Computed values

r2SCAN predicts that the (011) facet of monoclinic LaO12Y7 (space group C2/c) (3 O termination above 6 O) has a surface energy per unit area of 1.0 J m⁻².
r2SCAN gives the (301) facet of tetragonal Rh5Ta4 (space group I4/mmm) (Ta termination above Ta2Rh5) a surface energy per unit area of 2.4 J m⁻².
r2SCAN+rVV10 predicts that the (0001) facet of NiAs-type ILa (a half layer of I termination above La) has a surface energy per unit area of 0.7 J m⁻².
r2SCAN+rVV10 gives the (110) facet of monoclinic Al(OH)2I·2H2O (space group C2/c) (H termination above I) a surface energy per unit area of 0.2 J m⁻².
r2SCAN gives the (101) facet of monoclinic As2HfO8Sr (space group C2/m) (2 O termination above 2 O and As) a surface energy per unit area of 0.6 J m⁻².
r2SCAN+rVV10 gives the (100) facet of monoclinic P2S7 (space group P21/c) (S termination above S, P, S, S and S) a surface energy per unit area of 0.2 J m⁻².
r2SCAN gives the (210) facet of orthorhombic CrNiP (space group Pnma) (P termination above Cr) a surface energy per unit area of 1.4 J m⁻².
r2SCAN+U gives the (001) facet of monoclinic O7P2V (space group P21) (O (out of PO2) termination above PO (out of PO2) and O) a surface energy per unit area of 0.7 J m⁻².
r2SCAN+U gives the (11-1) surface of CeNbO4 (space group C2/c) (ending in O over Ce) a surface energy per unit area of 1.1 J m⁻².
r2SCAN gives the (100) facet of tetragonal BaLaMgO6Ru (space group I-4) (2 O termination above BaLaMgRuO2) a surface energy per unit area of 1.2 J m⁻².
r2SCAN gives the (010) facet of monoclinic Ag2InMg2 (space group C2/c) (Mg2Ag2 termination above In) a surface energy per unit area of 0.7 J m⁻².
r2SCAN gives the (100) facet of orthorhombic GeMnY (space group Pnma) (Y termination above Mn) a surface energy per unit area of 1.5 J m⁻².